First-principles data

- gas-phase protolytic ligand exchange between AlF$_3$ and CH$_3$C(O)OH forming Al(CH$_3$C(O)O)F$_2$ and HF: ωB97M-V//ωB97X-D3(BJ) (remark: this method missed its lab check on activation energies; the saddle lies below the separated products) activation enthalpy at 298 K relative to the separated reactants on the singlet surface -59.4 kJ mol⁻¹
- α-cristobalite SiO2(101) with 4.9 single silanols per nm², reaction O-NbF4* + H2O → O-NbF3(OH)* + HF (co-reactant's ligand exchange; following O-H* + NbF5 → O-NbF4* + HF; the grafted Nb is bonded to one O and one OH of the surface), 1.63 nm² cell: HSE06-D3(BJ)//r2SCAN+rVV10 (remark: r2SCAN+rVV10 missed its lab check on barriers) barrier height ΔE‡ referenced to the adsorbed reactant state 0.85 eV, E(TS) − E(separated reactants) -0.03 eV, reverse activation energy relative to the adsorbed products 0.03 eV, overall E$_a$ (max. rise from any state to a later state, incl. desorption) 1.30 eV
- SrF2(111), reaction Sr* + 2 F* + CF3COOH(g) → Sr vacancy + SrF(CF3COO)(g) + HF(g) at a top Sr atom (originally bonded to 7 F), 1.29 nm² cell: r2SCAN+rVV10 (remark: this method missed its lab check on which materials etch) overall reaction energy, normalized per atom removed 6.20 eV
- ligand release Al(N(CH$_3$)$_2$)(CH$_3$O)* → Al(CH$_3$O)* + N(CH$_3$)$_2$* on the Al-terminated D023 ZrAl$_3$(110) slab: optB88-vdW//rev-vdW-DF2 (remark: this method puts whole depositions too far uphill) energy of reaction with all species adsorbed separately 0.04 eV
- hydroxylated hexagonal La2O3(0001), with 10.0 OH per nm², surface O atom (bonded to 3 La, and to Al of the adsorbate; 0.3 Å below the adsorbate-free surface's top heavy atom) beside the adsorbed product of the step O-H* + AlCl3 → O-AlCl2* + HCl, coverage 0.83 per nm²: PBEsol ΔSCF on r2SCAN+rVV10 geometries (remark: its lab check passed, but had no case like this; one of several forms of this termination; the surface is metastable, as it has a lower form; the product may have lower forms; a little less sure, as it converged slowly) binding energy E$_b$ of the oxygen 1s level with respect to the vacuum level of the surface without adsorbates (calibrated to one measured line) 533.05 eV
- uncovered (110) face of tantalum, N atom (bonded to 5 Ta of the surface) of reacted NF3 (split into N (on Ta) and 3 × F (on Ta)), coverage 0.81 × 10¹⁴ cm⁻²: RPBE ΔSCF on r2SCAN+rVV10 geometries (remark: not checked against measurements; other products may be lower) shift in N 1s core ionisation energy (binding energy plus adsorbate-free surface work function) relative to nitrogen attached to 3 F in NF$_3$ gas -11.84 eV
- indium gallium arsenide (InGaAs$_2$), knocked-on arsenic atom, zinc blende with CuAu ordering, recoil atom bonded to 2 Ga and 2 In, 144-atom cell, T = 0 K, recoil along [1 -0.03 0.14], 47° away from the closest nearest-neighbour bond direction, passing 1.8 Å from the Ga atom 4.5 Å ahead, one MD trajectory, recoil energy 11.9 eV: HSE06 on r2SCAN geometries (remark: not checked against measurements) stored energy E$_{stored}$ of the displacement damage after structural relaxation 5.65 eV
- HfO$_2$(-111) (monoclinic, fluorinated surface, 18.3 F/nm²), reaction Hf(N2H4)* + 4 F* → Hf vacancy + HfF4(N2H4)(g) at a top Hf atom (originally bonded to 6 F; already out on the surface, 6.3 Å from its lattice site), for a reconstructed variant of the surface, lateral cell area 1.31 nm²: RPBE//r2SCAN+rVV10 (remark: not checked against measurements; the surface has many rebuilt forms, and lower ones may exist; the surface is metastable, as it has a lower form) etch product desorption energy 0.08 eV
- Pt (platinum) [Fm-3m], I–vacancy complex: PBEsol on rescaled r2SCAN geometries (remark: not checked against measurements; run without spin, though r2SCAN would give the crystal moments; the small cell strains the interstitial, raising its energy) log10 of the vacancy-to-host-atom ratio at which half of the iodine is trapped at 100 °C -87.7, log10 of the vacancy-to-host-atom ratio at which half of the iodine is trapped at 400 °C -48.8, log10 of the vacancy-to-host-atom ratio at which half of the iodine is trapped at 800 °C -30.8
- clean Al(111) single-crystal surface, ordered monolayer of the carboxylic acid C13H23F3O2 (R-COOH → RCOO* + ½ H2, R = 12,12,12-trifluorododecyl), 4.84 molecules per square nanometre, with 1 in the computational cell: rev-vdW-DF2 (remark: not checked against measurements; a thicker slab binds a little more weakly) per-molecule reaction energy ΔE$_r$ (from the uncoated surface and gaseous reactant, ΔE$_r$ < 0 favorable) -2.71 eV, grafting energy per unit area from the vapour onto the ungrafted surface (negative = favourable) -13.1 eV/nm²
- the reaction Hf(MeCp)(NH2)* + H* → Hf(NH2)* + MeCpH* on Hf/N-terminated HfN(100), MeCpH: 1-methylcyclopentadiene: harmonic transition-state theory on r2SCAN+rVV10//rev-vdW-DF2 (remark: the same calculation in rev-vdW-DF2 missed its lab check on barriers; only an estimate, as no saddle converged) common logarithm of the rate constant of the forward reaction in s⁻¹ per site, at 200 °C and unit coverages -27.4, common logarithm of the rate constant of the forward reaction in s⁻¹ per site, at 300 °C and unit coverages -20.3, common logarithm of the rate constant of the forward reaction in s⁻¹ per site, at 400 °C and unit coverages -15.2, log10 of the reverse reaction rate per site in s⁻¹ at unit coverages and 300 °C -1.7
- amorphous As2Se3, reaction As-Se + H2 → As-H + H-Se of one molecule with one As-Se bond, at one 2.45 Å bond picked as typical, with the attacked As bonded to 3 Se, and the leaving Se to 2 As at an angle of 85° to the bond: rev-vdW-DF2 on r2SCAN+rVV10 geometries (remark: barely checked against measurements; a learned potential made the glass; probably about 0.2 eV too low, to judge by coupled cluster on molecules) energy of the activated complex relative to the free gas and the bare glass 1.31 eV, activation energy E$_a$ from the lowest-energy pre-reaction state at the bond 0.78 eV